Simulation summary

LDA run on rhombohedral KYIn2Cl6 [R3, no. 146], cadmium dopant on an indium site (site 2 of 2), 1 of 6 replaced finished: net spin magnetisation per cell = 0.977 Bohr magnetons, maximum spin magnetic moment on a single atom = 0.254 Bohr magnetons
GGA-PBEsol run on orthorhombic Ag2CdSiS4 [Pmn2_1, no. 31], tungsten dopant on a cadmium site, 1 of 4 replaced finished: substitution energy = 3.82 eV
GGA-PBEsol run on tetragonal Tl2TeCl4IBr [I4, no. 79] finished: average electron effective mass = 0.74 mₑ
GGA-PBEsol run on cubic CaPtGe [P2_13, no. 198], tantalum dopant on a calcium site, 1 of 8 replaced finished: density of electronic states g(E) within roughly 0.4 eV on either side of the Fermi level = 0.423 states/eV per atom
AM05 run on rhombohedral Sn3P4(11-20) surface [R-3m, no. 166], t_film = 6.1 Å (remark: doubtful: it includes the strain energy of another functional's geometry) finished: surface formation energy = 0.49 J/m2
PET-OMat-S (machine-learned potential) run on rhombohedral MgLa3Zn4 [R-3m, no. 166] finished: V/N = 25.0 Å3/atom
HSE run on LiNbO3-type ZnTiO3 [R3c], Bi substituting for Ti, 1 in 8 (remark: doubtful: it includes the strain energy of another functional's geometry) finished: substitution energy = 8.10 eV
GGA-PBEsol run on orthorhombic Ni3Al2 [Fdd2, no. 43] finished: V/N = 11.5 Å3/atom
HSE run on Pd7InSb2As2 [C2/m], P substituting for As, 1 in 8 finished: density of electronic states g(E) within roughly 0.4 eV on either side of the Fermi level = 0.260 states/eV per atom
r²SCAN run on SnZr2STe4Se [Cm] (remark: doubtful: it relaxed to a cell whose proportions differ from the given one's by over 8%) finished: formation energy = -0.90 eV/atom
r²SCAN run on orthorhombic In3NP2 [Imm2, no. 44], selenium dopant on a phosphorus site, 1 of 10 replaced finished: cell parameter a = 3.977 Å, b-axis lattice constant = 11.97 Å, c = 5.595 Å, mean dopant–neighbour distance over the 4 closest atoms = 2.707 Å, relative variation of the volume per atom = 1.421 %
r²SCAN run on Pt2Ag, (11-20) slab, slab thickness ca. 12 Å, Miller indices {110} in the underlying cubic lattice, Li substitution at the outermost Ag positions finished: density of electronic states g(E) within roughly 0.2 eV on either side of the Fermi level = 1.062 states/eV per atom